Simulation summary

Within r2SCAN with HSE06 band edges, a lithium dopant on a beryllium site in cubic Cd3BeS4 (P-43m) (in the growth limit that most favours this defect) (remark: further charges may be stable) is found to have an E_form (E_F at midgap) of 0.02 eV.